DFT results

We ran transition-state theory on rev-vdW-DF2//r²SCAN+rVV10 on MoF6 adsorbed on a full inhibitor layer of acetylacetone (enol) (bound by Hacac → C5H7O2* + H*; 0.7 per nm²) on amorphous SiO2 with 4.1 OH per 100 Å² of surface (1.45 nm² cell, gas at 10 Pa) (remark: not checked against measurements; one patch of a glass that a learned potential made; the slab has a lower form; with estimated vibrations) and found that its log10(θ) at adsorption-desorption equilibrium for the intact molecule, 400 °C, reactions ignored is -7.8.